With r2SCAN, we obtain for a S-site vacancy next to Cl on the S site in zinc-blende ZnS (charge +1) (remark: such values missed their lab check, which had only other elements) an initial-state chemical shift of the zinc 2p binding energy for one atom 4.2 Å from the centre of the defect, referenced to the perfect lattice of 0.56 eV, an initial-state chemical shift of the zinc 2p binding energy for one atom 4.5 Å from the centre of the defect, referenced to the perfect lattice of 0.91 eV, a S 2p core-electron binding energy shift ΔCEBE referenced to defect-free bulk (initial-state model, mean of 2 atoms at a distance of 4.9 Å from the defect centre) of 0.30 eV and an initial-state chemical shift of the sulfur 2p binding energy for one atom 5.1 Å from the centre of the defect, referenced to the perfect lattice of 0.47 eV.
Calculations on the reaction Ge-S + H2S → Ge-SH + H-S of one molecule with one Ge-S bond in non-crystalline GeS₂ (at one 2.15 Å bond picked for a low transition state, with the attacked Ge bonded to 3 S, and the leaving S to 2 Ge at an angle of 105° to the bond, in the product) with r2SCAN+rVV10 (remark: a learned potential made the glass; the attacked bond doesn't fully break) yield a q_Bader(attacked Ge) of 1.38 e, a Bader charge q(S) of the leaving atom of -0.35 e, an AIM charge on the sulfur atom from the reactant molecule of -0.44 e and a net Bader charge on the transferring H of 0.11 e.
With harmonic transition-state theory on r2SCAN+rVV10//rev-vdW-DF2, we obtain for dissociation of adsorbed Si₂H₆ into 2 adsorbed SiH₃ on Mo(110) at a Cl precoverage of 8.9 nm⁻² (1.12 nm² cell) (remark: the same calculation in rev-vdW-DF2 missed its lab check on clean surfaces' barriers; the layer rearranges into a higher form than its reference, and a lower one may exist; any barrier to entering the layer is left out; only an estimate, as no saddle converged) a common logarithm of the reaction probability per surface collision from the gas phase at 300 °C, layer blocking not included of -12.5.
Calculations on the elementary step SiCl₃OCH₃* → SiCl₂OCH₃* + Cl* on the Si-terminated ZrSi₂(021) surface, axes c < a < b with optB88-vdW//rev-vdW-DF2 (remark: the same calculation in rev-vdW-DF2 missed its lab check; an adsorbed state has a lower form, perhaps behind a barrier; the saddle is mainly another motion than the bond's breaking) yield an activation energy from the adsorbed reactant of 0.25 eV.
With HSE06, we obtain for Ga on the C site in Si₂CN₄ (#41) (with the pure elements as reservoirs) (remark: not checked against measurements) a defect formation energy with EF halfway between the VBM and CBM of 2.75 eV, a q minimizing the formation energy E_f(q) at EF = Eg/2 above the VBM of -1 e, a charge-state 0 formation energy (EF at the VB maximum) of 4.01 eV, a charge-state -1 formation energy (EF at the VB maximum) of 5.64 eV and a charge-state -3 formation energy (EF at the VB maximum) of 14.99 eV.
Calculations on the reaction HfCp(NH)Cl* → HfCp(NH)* + Cl* on Hf/N-terminated HfN(100) with rev-vdW-DF2 (remark: this method puts whole depositions too far uphill) yield a reaction energy with each species adsorbed separately of 0.30 eV.
Calculations on a Fe interstitial in wurtzite ZnO (charge +3, 5 unpaired electrons, no free-carrier scattering, 1e20 defects/cm³, 300 K, relaxation-time approximation) with r2SCAN + T-matrix and Boltzmann transport (remark: this method missed its lab check on dopants that give free carriers; the defect's scattering is probably a little low; leaves out scattering by the defect's spin or reorientation) yield a frequency up to which the spectral thermal conductivity integrates to 50% of κ_lat of 1.9 THz and a phonon MFP at 50% thermal conductivity accumulation of 47 nm.
With r2SCAN molecular dynamics, we obtain for the recoil ejection of Mo from the surface of single-layer MoS₂ in which S has been replaced by Cl at a density of 2.9 per square nanometre (kick along the outward normal to the Mo atom, which has 4 Mo-S and 2 Mo-Cl bonds to the surface and lies 1.90 Å below the highest atom, 1.40 nm² cell at 0 K, one trajectory after a recoil of 12.14 eV, the departing fragment being the kicked atoms with any ligands that hung on them, less any that have broken away) a KE_⊥ of the departing fragment at 10.57 fs of 9.66 eV, a KE_⊥ of the departing fragment at 24.7 fs of 4.61 eV, a KE_⊥ of the departing fragment at 45.03 fs of 2.46 eV, a KE_⊥ of the departing fragment at 69.27 fs of 2.15 eV, a KE_⊥ of the departing fragment at 94.61 fs of 2.17 eV and a KE_⊥ of the departing fragment at 115.48 fs of 2.20 eV.
With LAK on r2SCAN geometries, we obtain for a Ga atom (bonded to 5 O; 3.20 Å from the defect) at an O vacancy (charge 0; the missing O was bonded to 3 In and 1 Ga; nearest metals Ga at 1.6 Å, In at 1.8 Å, In at 2.6 Å, In at 2.7 Å and Ga at 3.2 Å) in amorphous In-Ga-Zn oxide (In:Ga:Zn = 1:4:1) (remark: such values missed their lab check; a learned potential made the glass) a nuclear quadrupole coupling constant C_Q of ⁷¹Ga of -20.4 MHz.
With B3LYP-D4/C-PCM, we obtain for the first transition state along the NH₃-mediated Si–O hydrolysis pathway of an aqueous Si(OSiH₃)(OH)F-OSiH₃ cluster representing SiO₂ (3 further explicit waters, etchant at 1 mol/L, associative path; at this point: Si-O forms and H transfer) a Si–O(leaving group) distance of 1.628 Å, an absolute value of the imaginary frequency of 147 cm-1, a Si···O distance for the bond being formed of 2.313 Å and an angle between the forming bond and the leaving-group bond of 80 degrees.
With r2SCAN, we obtain for polar orthorhombic Hf₀.₅Zr₀.₅O₂ (Pca2₁) with N on 3.12% of anion sites, charge-compensated by vacancies on 1.56% of O sites ((111) film at 0% biaxial strain, one quasi-random Hf16Zr16O61N2 cell) (remark: not checked against measurements) a tr(ε^S)/3 (static, relative) of 23.5, an out-of-plane static relative permittivity of the film, strain-clamped of 23.4, an average ion-clamped dielectric constant ε∞ of 4.95, a long-axis (a) static dielectric constant, strain-clamped of 20.7, a constant-strain static dielectric constant, b-axis component of 24.8 and a static dielectric constant along the polar c axis at fixed strain of 24.9.
Calculations on the reaction Ni(cyclo[CCHCHCHCH])(NO)* → Ni(NO)* + cyclo[CCHCHCHCH]* on Ni-terminated δ-Ni2Si(100) (axes b < a < c) with harmonic transition-state theory on optB88-vdW//rev-vdW-DF2 (remark: the same calculation in rev-vdW-DF2 missed its lab check on barriers; an adsorbate's ring lies on the surface, and has nearly left its metal) yield a log10 of the forward rate coefficient in s⁻¹ at 200 °C of 6.2, a log10 of the forward rate coefficient in s⁻¹ at 300 °C of 7.4 and a log10 of the forward rate coefficient in s⁻¹ at 400 °C of 8.2.
Calculations on crystalline germanium (Fd-3m) with 6.8×10²⁰ cm⁻³ of zinc impurities occupying 1.56% of the lattice sites (periodic array of neutral dopants, at the undoped r2SCAN lattice, no spin-orbit coupling, conduction band edge taken at L) with HSE06 on r2SCAN geometries (remark: not checked against measurements; the Fermi level is uncertain) yield a Fermi level position below the valence band maximum of 0.455 eV and a CBM position above EF of 1.028 eV.
Calculations on BH₂N(C(CH₃)(NCH₃))(CH₃)* → Me-amd* + BH₂* on the Ru(101̄1) surface (Me-amd: N,N'-dimethylacetamidinate) with harmonic transition-state theory on rev-vdW-DF2 (remark: this method missed its lab check on barriers; a lower, chelated state may have been missed) yield a log10 of the forward rate coefficient in s⁻¹ at 200 °C of 2.2, a log10 of the forward rate coefficient in s⁻¹ at 300 °C of 4.2 and a log10 of the forward rate coefficient in s⁻¹ at 400 °C of 5.6.
Calculations on the elementary step Al(C₂H₅)₂I* → Al(C₂H₅)₂* + I* on the Al/Cu-terminated η2-CuAl(001) surface, with cell axes ordered b < c < a with harmonic transition-state theory on optB88-vdW//rev-vdW-DF2 (remark: the same calculation in rev-vdW-DF2 missed its lab check on barriers; the saddle has no imaginary mode on a rigid slab) yield a log10 of the forward rate coefficient in s⁻¹ at 200 °C of 8.8, a log10 of the forward rate coefficient in s⁻¹ at 300 °C of 9.5, a log10 of the forward rate coefficient in s⁻¹ at 400 °C of 10.0, a log10 of the site-normalized backward rate constant in s⁻¹ at unit coverages, 300 °C of 9.8 and a reactive sticking coefficient at 300 °C (log10) of 0.0.
With optB88-vdW//rev-vdW-DF2, we obtain for the reaction Ni(CH2CHCH2)(Cp)* → Ni(CH2CCH2)(Cp)* + H* on Si-terminated NiSi2(111) precovered with 2.6 N(CH3)2 per nm² (1.15 nm² cell) (remark: the same calculation in rev-vdW-DF2 missed its lab check on clean surfaces' barriers) an activation energy from the adsorbed reactant of 1.73 eV and a transition-state energy referenced to the vapour-phase reactant of 0.24 eV.
Calculations on a Ga-site vacancy next to Sc on the Ga site in zinc-blende GaP (in the lowest form on its migration path) with PBEsol (remark: a rival form or path lies close; not checked against measurements) yield a minimum principal component of the elastic dipole tensor, charge state -3, Fermi level at the valence band maximum (positive for expansion) of -5.2 eV, a second-largest principal value of the elastic dipole tensor Pij at q = -3 with the Fermi level at the valence band edge (positive sign for expansion) of -3.2 eV and a P_max(q = -3, EF = E_VBM), largest eigenvalue of the elastic dipole tensor (positive = expansion) of -3.1 eV.
With HSE06 on r2SCAN geometries, we obtain for a Ga atom (bonded to 4 O; 3.80 Å from the defect) at an O vacancy with one H 2.0 Å away (charge -1; as H on metal; the missing O was bonded to 1 In and 2 Ga; the metals nearest to the vacant site are In at 1.5 Å, Ga at 2.0 Å, Ga at 2.6 Å, Zn at 3.3 Å and Ga at 3.4 Å) in amorphous phase of In-Ga-Zn-O with 2:3:1 cation stoichiometry (remark: such values missed their lab check; a learned potential made the glass; it may ionize in a larger cell; metals trap two of the electrons, and in HSE06 such forms are almost never as stable as charge +1) a nuclear quadrupole coupling constant C_Q of ⁷¹Ga of 29.1 MHz.
With HSE06 on r2SCAN geometries, we obtain for an O atom (bonded to 4 Zn; 2.94 Å from the defect) at an O vacancy holding one H (charge +1; as H on metal; the missing O was bonded to 1 Ga and 3 Zn; nearest metals Zn at 1.7 Å, Zn at 2.1 Å, Zn at 2.2 Å, Ga at 3.0 Å and Zn at 3.4 Å) in amorphous Ga-Zn-O with Ga:Zn = 1:5 (remark: such values missed their lab check; a learned potential made the glass) a ¹⁷O quadrupolar coupling constant C_Q of -0.73 MHz.
With rev-vdW-DF2, we obtain for CCHCO adsorbed on Ir(100) a d_min(C–Ir), adsorbate C to surface Ir of 1.95 Å, a max. C-C bond length (adsorbate) of 1.49 Å, a carbon–hydrogen bond length in the adsorbate of 1.10 Å and a carbon–oxygen bond length in the adsorbate of 1.20 Å.
With r2SCAN + Kubo-Greenwood on PBEsol geometries, we obtain for a random distribution of Ta on the Cu sublattice of Cu (#225) (12.0 per 100 lattice sites, atoms at rest, averaged over directions) a ρ0 of 123 μΩ·cm and a concentration-normalised residual resistivity of the defects of 10 μΩ cm per % of sites.
Calculations on an ordered monolayer of the carboxylic acid C13H23F3O2 (R-COOH → RCOO* + H*, R = 12,12,12-trifluorododecyl, H* on a surface anion) on bare GaN(10-10) (4.06 molecules per nm², 2 per cell) with optB88-vdW on rev-vdW-DF2 geometries (remark: not checked against measurements) yield an energy change per molecule on reaction of the gas with the uncoated surface (negative if energy is released) of -4.59 eV.
With RPBE//rev-vdW-DF2, we obtain for acac(ads) → CH₃CCHC(CH₃)O(ads) + O(ads) on CoSi₂(110) with mixed Co/Si termination (acac: acetylacetonate) an activation energy from the adsorbed reactant of 0.67 eV.
With ωB97M(2) with measured sublimation enthalpies and rev-vdW-DF2's formation energy of the solid, we obtain for Ti(CH₃CH(CH₃)O)4(g) + 4SiH₃Cl(g) = TiSi₂(s) + 4CH₃C(CH₃)O(g) + 2SiCl₂(g) + 8H₂(g) (remark: the same calculation in ωB97M-V missed its lab check) an enthalpy of reaction at 298 K of 7.29 eV.